PET-OMat-S (machine-learned potential) gives rhombohedral ordered HgTe0.5S0.5 (space group R-3m, No. 166) an E_form of 0.0 eV atom⁻¹.
AM05 predicts that trigonal TaSiC2 (space group P3m1, No. 156) has an E_form of 0.0 eV atom⁻¹.
DFT-LDA predicts that hexagonal Sc2Ni2N3Cl3 (space group P-6m2, No. 187) (remark: doubtful: it includes the strain energy of another functional's geometry) has an E_form of -0.9 eV atom⁻¹.
optB88-vdW gives TaPtS4 (space group P2/m) an E_form of -0.8 eV atom⁻¹.
r2SCAN meta-GGA predicts that monoclinic RuNbO4 (ruthenium niobium oxide) (space group P21/c, No. 14) has an E_form of -2.1 eV atom⁻¹.
GGA-PBE gives orthorhombic LiAlTaP3 (lithium aluminum tantalum phosphide) (space group Ama2, No. 40) (remark: doubtful: it includes the strain energy of another functional's geometry) an E_form of -0.4 eV atom⁻¹.
MACE-MPA-0 (machine-learned potential) predicts that cubic Ba2PSbSe6 (space group Fm-3m, No. 225) has an E_form of -0.8 eV atom⁻¹.
GGA-PBEsol predicts that B2 ZnAu has an E_form of -0.2 eV atom⁻¹. Experimentally, it has a formation enthalpy of -46.1 kJ/mol, or -0.239 eV/atom (298 K).
MACE-MPA-0 (machine-learned potential) gives hexagonal Na2ReSe4 (sodium rhenium selenide) (space group P-62m, No. 189) (remark: doubtful: it relaxed to a cell whose proportions differ from the given one's by over 8%) an E_form of -0.4 eV atom⁻¹.
GGA-PBEsol gives Zn4Se3Te (space group Cm) an E_form of -0.6 eV atom⁻¹.
GGA-PBEsol gives monoclinic Zr3Si3N8 (space group C2, No. 5) an E_form of -1.3 eV atom⁻¹.
rev-vdW-DF2 gives monoclinic MgGeO2 (space group C2/m, No. 12) an E_form of -1.9 eV atom⁻¹.